Simulation summary

Crystal; System; Functional; Remark; Result
FeSi-type SnRh; r2SCAN-relaxed structure; r2SCAN meta-GGA; -; Fermi velocity averaged over the Fermi surface 3.39 ×10⁵ m/s
gas-phase reaction Al(EtCp)I2 → AlI2 + EtCp; -; a collision-limit estimate on ωB97M(2)//PBE0-D3(BJ) with Lindemann falloff; not checked against measurements; upper-limit log10 k (k in s⁻¹) at 300 °C with 100 Pa of N2 as bath gas -9.8
reaction Mo((CH3)3CN)2(N(CH3)2)2* → Mo((CH3)3CN)(N(CH3)2)2* + (CH3)3CN* on Mo(110) precovered with 1.7 N(CH3)2 per nm²; supercell area of 1.75 nm²; harmonic transition-state theory on r²SCAN+rVV10//rev-vdW-DF2; "the same calculation in rev-vdW-DF2 missed its lab check on clean surfaces' barriers; may be too fast, as any rise to the separated fragments isn't counted"; "200 °C forward rate constant, log10(k/s⁻¹) 12.2; 300 °C forward rate constant, log10(k/s⁻¹) 12.4; 400 °C forward rate constant, log10(k/s⁻¹) 12.5; log10(sr) at 300 °C, with sr the reactive sticking coefficient without blocking by the layer 0.0"
clean a-HfO2; "etch step *OH + *OH → *O + H2O(g) (H2O forming from OH and a neighbouring OH; once the site has reacted with 2 HF), 1.19 nm² supercell"; transition-state theory on rev-vdW-DF2//r²SCAN+rVV10; "not checked against measurements; one patch of a glass that a learned potential made; the initial surface may have a lower form; the products lie above the transition state"; "log10(k/s⁻¹) for barrier crossing at 25 °C -11.4; log10(k/s⁻¹) for barrier crossing at 250 °C -0.8; log10(k/s⁻¹) for barrier crossing at 600 °C 4.9"
the reaction NH3* + F* → NH2* + HF* on Ir(211); -; r²SCAN+rVV10//rev-vdW-DF2; not checked against measurements; reaction energy with each species adsorbed separately 0.34 eV
aqueous [Ce(H3SiO4)(OH)(H2O)6]⁺ ion; "square antiprismatic, doublet, ligand bound by 1 O, protonated at O ×3; ligand, in any protonation state: silicate"; B3LYP-D4/C-PCM with 12 explicit outer waters; -; "⟨r(Ce–O_lig)⟩ 2.333 angstrom; mean Ce–OH bond distance 2.369 angstrom; mean Ce–O(aqua) distance 2.691 angstrom; number of hydrogen bonds accepted from the solute by outer-shell water molecules 12; number of hydrogen bonds accepted from outer-sphere water molecules 9"
O vacancy near the interface of an amorphous HfO2 layer on a WSe2 monolayer; at a depth of 3.5 Å in amorphous HfO2 from interface 2, 4-fold coordinated by Hf; HSE06+D3(BJ); "one site in one model; one charge is only metastable; not converged with the cell's size; a lower structure may be missing; this method missed its lab check"; "trap energy above the valence band of 1L WSe2, +2/+1 transition 2.39 eV; transition level below conduction band of monolayer WSe2 (+2/+1) -0.64 eV; (+2/+1) charge transition level above the a-HfO2 VBM 4.69 eV; (+2/+1) charge transition level below the CBM of amorphous HfO2 0.86 eV"
the gas-phase dissociative electron attachment e⁻ + Si2H5(NiPr2) → NiPr2⁻ + Si2H5; parent molecule: (diisopropylamino)disilane; PBE0-D3(BJ)//ωB97X-D3(BJ); not checked against measurements; thermochemical onset at 0 K 2.81 eV
CHCHCHCCHC adsorbed on the Rh(111) surface; -; r²SCAN+rVV10//rev-vdW-DF2; "the same calculation in rev-vdW-DF2 missed its lab check; the slab's lower magnetic state isn't used"; E_f (vs. CH4(g), H2(g)) 6.41 eV
low-cristobalite SiO2 (101) facet terminated by single silanols at 4.9/nm²; "O atom (in C2H7O3Si; bonded to H and Si; accepting an H bond from O, donating an H bond to O) of the adsorbed product of the step O-Si(nPr)(OMe)2* + H2O → O-Si(OH)(OMe)2* + C3H8 (earlier: Si(nPr)(OMe)3 binds at O-H and loses OMe as MeOH), adsorbed at an areal density of 0.61/nm²"; r²SCAN on r²SCAN+rVV10 geometries; the product may have lower forms; "ground-state QTAIM charge of O -1.49 e; q_Bader(O) with the core hole (hole charge included) -0.91 e; Bader electrons gained by the adsorbate upon core-hole creation (overestimates the charge transfer) 0.15"
a-GaZnO (Ga:Zn = 1:5); "Zn atom (bonded to 4 O; 3.02 Å from the defect) at interstitial H (charge -1; as H on metal; nearest metals Zn at 1.7 Å, Zn at 2.0 Å, Zn at 2.2 Å, Zn at 3.0 Å and Ga at 3.2 Å)"; HSE06 on r²SCAN geometries; "such values missed their lab check; a learned potential made the glass; usually not the lowest form at this charge"; ⁶⁷Zn quadrupolar coupling constant C_Q 23.2 MHz
reaction Ti(NH2)(Cp)* → TiCp(NH)* + H* on N/Ti-terminated TiN(100); -; optB88-vdW//rev-vdW-DF2; this method puts whole depositions too far uphill; reaction energy with each species adsorbed separately 0.54 eV